{"compound": "amorphous In-Zn-O with In:Zn = 1:2", "system": "In atom (bonded to 5 O at 2.10 to 2.25 Å), defect-free, quenched sample 4", "method": "HSE06 on r2SCAN geometries", "remark": "such values missed their lab check, which had only other elements; a learned potential made the glass", "quadrupole coupling C_Q of ¹¹⁵In [MHz]": 107}
{"compound": "gaseous Cr(C6H6)(CO)2⁺", "system": "quartet, cation of: (benzene)dicarbonylchromium", "method": "ωB97X-D3(BJ)", "Hirshfeld charge on the Cr atom [e]": 0.37, "Hirshfeld charge on the benzene ligand [e]": 0.51, "Hirshfeld charge on each carbonyl ligand [e]": 0.06, "Hirshfeld spin population on the Cr atom": 2.73, "Hirshfeld spin population on the benzene ligand": 0.16, "Hirshfeld spin population on each carbonyl ligand": 0.05}
{"compound": "non-crystalline Ga2O3", "system": "O atom (bonded to 3 Ga at 1.86 to 1.90 Å) (the higher in coupling of 2 such), defect-free, quenched sample 8", "method": "r2SCAN", "remark": "such values missed their lab check; a learned potential made the glass", "quadrupole coupling C_Q of ¹⁷O [MHz]": 5.98, "field-gradient asymmetry η": 0.10}
{"compound": "otherwise uncovered Si0.5Ge0.5(001)-2×1, commensurate with the silicon lattice at −2.0% strain", "system": "reaction Si2H5* → SiH2* + SiH3* (decomposition of an adsorbed fragment; the group's SiH3 moves to a surface Si atom that is two bonds from its site, and its Si atom bonds to a surface Ge atom that is two bonds from its site) at the two atoms of one dimer (Si-Si2H5 and Si-H), 2.36 nm² cell", "method": "transition-state theory on HSE06-D3(BJ)//r2SCAN+rVV10", "remark": "r2SCAN+rVV10 missed its lab check on barriers; a lower path may exist; one random arrangement of the alloy; the reference surface isn't in its lowest form", "log10 of the rate constant of crossing the barrier in s⁻¹ (from the start of the path, 400 °C)": -0.8, "log10 of the rate constant of crossing the barrier in s⁻¹ (from the start of the path, 600 °C)": 2.5, "log10 of the rate constant of crossing the barrier in s⁻¹ (from the start of the path, 800 °C)": 4.5, "log10 of the rate constant of crossing the barrier in s⁻¹ (from the start of the path, 1000 °C)": 5.9}
{"compound": "zinc-blende GaSb", "system": "Na_Ga, charge -2, Na relaxed off the site, like an interstitial beside a vacancy, no free-carrier scattering, 1e20 defects/cm³", "method": "r2SCAN + T-matrix and Boltzmann transport", "remark": "this method missed its lab check on dopants that give free carriers; the defect's scattering is probably a little low", "mean phonon-defect scattering rate from the force-constant change alone (0.5 THz) [ns⁻¹]": 0.38, "mean phonon-defect scattering rate from the force-constant change alone (1 THz) [ns⁻¹]": 19, "mean phonon-defect scattering rate from the force-constant change alone (1.5 THz) [ns⁻¹]": 90, "mean phonon-defect scattering rate from the force-constant change alone (2 THz) [ns⁻¹]": 100, "mean phonon-defect scattering rate from the force-constant change alone (3 THz) [ns⁻¹]": 34}
{"compound": "α-AlF3(11-20)", "system": "ligand transfer F* + AlCl(CH3)2 → CH3* + AlFCl(CH3), which hands CH3 to a top Al atom (originally bonded to 5 F), 1.39 nm² cell", "method": "r2SCAN+rVV10", "length of the new C-Al bond in the product [Å]": 1.93}
{"compound": "NiF2(110)", "system": "ligand transfer F* + AlCl(CH3)2 → Cl* + AlF(CH3)2, which hands Cl to a top Ni atom (originally bonded to 5 F), 1.20 nm² cell", "method": "r2SCAN+rVV10", "remark": "the ligand ends on another atom", "zero-point correction to the reaction energy (from the separated reactants to the separated products) [eV]": 0.00}
{"compound": "amorphous InGaZnO4 of low density (5.24 g/cm³)", "system": "O atom (bonded to 1 In and 2 Ga; 3.86 Å from the defect) at an O vacancy with one H 2.8 Å away (charge -1; as H on metal; the missing O was bonded to 2 Ga and 2 Zn; the metals nearest to the vacant site are Ga at 1.5 Å, Ga at 1.6 Å, Zn at 2.5 Å, Zn at 2.8 Å and Ga at 3.6 Å)", "method": "r2SCAN", "remark": "not checked against measurements; a learned potential made the glass; metals trap two of the electrons, and in HSE06 such forms are almost never as stable as charge +1; without the cell's charged background, about 0.2 eV higher per unit of positive charge; with the core hole its sign may differ", "initial-state O 1s binding-energy shift (relative to its element's mean in the defect-free film) [eV]": -0.02, "initial-state O 1s binding-energy shift (relative to the same atom without the defect) [eV]": -0.20}
{"compound": "alpha-Al2O3", "system": "Li_Al, charge -1, spin 1/2, about C1 symmetry, nucleus: Li with 5 O at 1.83 to 2.23 Å, part of the defect, 2.41 Å from the atom with the most spin", "method": "HSE06", "isotropic ⁷Li hyperfine coupling a [MHz]": -2.39, "axial ⁷Li hyperfine coupling b (A∥ = a + 2b) [MHz]": 1.91, "quadrupole coupling eQVzz/h of ⁷Li [MHz]": -0.16, "net spin on the atom (in its Voronoi cell) [electrons]": 0.002}
{"compound": "non-crystalline In–Ga–Zn oxide with [In]:[Ga]:[Zn] = 1:4:1", "system": "metal atom (of those within 4 Å) whose 1s level changes most at an O vacancy (charge +2)", "method": "r2SCAN ΔSCF", "remark": "not checked against measurements; a learned potential made the glass; without the cell's charged background, about 0.2 eV higher per unit of positive charge; most sites include a lasting rearrangement of the glass", "core-level Zn 2p binding-energy shift (relative to its element's mean in the defect-free film, lowest of 8 sites where that is Zn) [eV]": -0.22, "core-level Zn 2p binding-energy shift (relative to its element's mean in the defect-free film, highest of 8 sites where that is Zn) [eV]": 1.03}
{"compound": "amorphous In-Ga-Zn oxide (In:Ga:Zn = 5:1:3)", "system": "O atom (bonded to 2 In and 1 Zn; 3.19 Å from the defect) at an O vacancy holding one H (charge +1; as H on metal; the missing O was bonded to 2 In and 2 Zn; nearest metals Zn at 1.8 Å, In at 2.2 Å, In at 2.2 Å, Zn at 2.9 Å and Zn at 3.5 Å)", "method": "r2SCAN", "remark": "not checked against measurements; a learned potential made the glass; without the cell's charged background, about 0.2 eV higher per unit of positive charge; with the core hole its sign may differ", "initial-state O 1s binding-energy shift (relative to its element's mean in the defect-free film) [eV]": -0.14, "initial-state O 1s binding-energy shift (relative to the same atom without the defect) [eV]": -0.03}
{"compound": "interstitial H near the interface of SiO2 on the polar faces of 4H-SiC (model 3)", "system": "4.9 Å into the 4H-SiC from interface 1, the Si face, (0001), of 4H-SiC against SiO2, bonded to 1 C + 1 Si at charge +1, bonded to 3 Si at charge -1", "method": "TASK", "remark": "one site in one model; shallow levels aren't counted", "stable charge with the Fermi level at the VBM of 4H-SiC [e]": 1, "stable charge with the Fermi level at the CBM of 4H-SiC [e]": -1}